DFT results

At the r2SCAN meta-GGA level, monoclinic AgAuTe (#14) shows a formation energy of -0.1 eV/atom.

At the Boltzmann equation in r2SCAN level, Cs2ZrO3 (Cmcm) shows a share of the lattice thermal conductivity that is tunnelling between modes at 300 K by the Boltzmann equation in r2SCAN of 12.84 %, a ratio of the best direction's lattice thermal conductivity to the worst's at 300 K by the Boltzmann equation in r2SCAN of 4.54, a lattice thermal conductivity in its worst direction at 300 K by the Boltzmann equation in r2SCAN of 0.74 W/(m K), a mean width of the phonons, as a share of their frequency, at 300 K by the Boltzmann equation in r2SCAN of 4.85 % and a mean lattice thermal conductivity in r2SCAN at 300 K of 1.69 W/(m K).

According to HSE06 hybrid DFT, SrLuCuS3 (Cmcm) has a calculated band gap of 2.2 eV.

At the r2SCAN meta-GGA level, orthorhombic LaIrIn₂ (#63) shows a shear modulus of 28 GPa and a Young's modulus of 76 GPa.

At the r2SCAN meta-GGA level, a tetragonal Ti₄Fe(310) slab (#87) shows a work function of 4.0 eV.

According to r2SCAN meta-GGA, a hexagonal Mn₃Ga(20-21) slab has a work function of 4.3 eV.

At the vdW-DF-cx level, BaCu2Sn2 (C2/m) shows a density of 7.15 g/cm³, an energy above competing phases of 15 meV/atom and a states at Fermi level of 0.49 per eV per atom.

According to r2SCAN meta-GGA, tetragonal Y₂GeS (#141) has a density of 4.99 g/cm³, an energy above competing phases of -29 meV/atom and a states at Fermi level of 0.13 per eV per atom.

According to r2SCAN meta-GGA, an orthorhombic AgCu₂PS₄(010) slab (#31) has an ionization energy of 5.3 eV.

According to Boltzmann equation in r2SCAN, triclinic Ca₂La₂MgTi₃O₁₂ (#1) has a share of the lattice thermal conductivity that is tunnelling between modes at 300 K by the Boltzmann equation in r2SCAN of 37.21 %, a ratio of the best direction's lattice thermal conductivity to the worst's at 300 K by the Boltzmann equation in r2SCAN of 1.18, a lattice thermal conductivity in its worst direction at 300 K by the Boltzmann equation in r2SCAN of 2.31 W/(m K), a mean width of the phonons, as a share of their frequency, at 300 K by the Boltzmann equation in r2SCAN of 3.94 % and a mean lattice thermal conductivity in r2SCAN at 300 K of 2.48 W/(m K).

At the r2SCAN meta-GGA level, orthorhombic CaCd₃O₄ (#44) shows a lattice thermal conductivity in its best direction at 300 K by the Boltzmann equation in r2SCAN of 15.73 W/(m K).

At the r2SCAN meta-GGA level, monoclinic Sc₂Mo (#12) shows a root-mean-square Fermi velocity of 2.43 10⁵ m/s, a plasma frequency along a of 2.39 eV, a plasma frequency along b of 2.56 eV and a plasma frequency along c of 2.23 eV.